rev-vdW-DF2 predicts that the band of the torsion of OH bonded to B (mixed with the skeletal bend at B bonded to three O; the lower in wavenumber of 2 such; 2 modes per cell) at the reacting site before the step B-O-H* + Hf(NMe2)4 → B-O-Hf(NMe2)3* + HNMe2 (earlier: BCl3 binds at O-H and loses Cl as HCl, then H2O replaces the grafted group's Cl with OH, releasing HCl (twice)) on α-cristobalite SiO₂(101) with a single-silanol density of 4.9 nm⁻² (1.6 nm² cell) (remark: not checked against measurements; less sure, as it couples to atoms that were held) has an IIR per cell (E ⊥ surface) of 82 km/mol.
PBEsol predicts that the band of the symmetric C-H stretch of CH2 bonded to C and Si (mixed with the symmetric C-H stretch of CH2 bonded to two C; one mode per cell) at the reacting site after the step Si-H* + Si(nPr)Cl3 → Si-Si(nPr)Cl2* + HCl on Si(100)-(2×1), with one H on each dimer atom (1.2 nm² cell) (remark: not checked against measurements; the product may have lower forms) has an IIR per cell (E ⊥ surface) of 2.3 km/mol.